First-principles data

formula & symmetry & method & remark & result \\
\hline
Rh$_{2}$FeSn & #139 & r2SCAN+rVV10 & - & spin moment at the Rh site 0.43 Bohr magnetons; spin moment at the Fe site 3.37 Bohr magnetons \\
HoRh & Pm-3m & HSE06 & 4f moments left out & spin moment at the Rh site 0.00 Bohr magnetons \\
Rh2Si & Pnma & r2SCAN+D3 & - & spin moment at the Rh site 0.00 Bohr magnetons \\
pyrite-type rhodium diselenide & #205 & vdW-DF3-opt2 & - & spin moment at the Rh site 0.00 Bohr magnetons \\
Heusler Rh$_{2}$MnSn & - & HSE06 & - & spin moment at the Rh site 0.49 Bohr magnetons; spin moment at the Mn site 4.22 Bohr magnetons \\
B2 HfRh & - & vdW-DF-cx & - & spin moment at the Rh site 0.00 Bohr magnetons \\
CsCl-type YRh & - & SCAN & - & spin moment at the Rh site 0.00 Bohr magnetons \\
Heusler Rh$_{2}$MnGe & - & rVV10 & - & spin moment at the Rh site 0.00 Bohr magnetons; spin moment at the Mn site 3.49 Bohr magnetons \\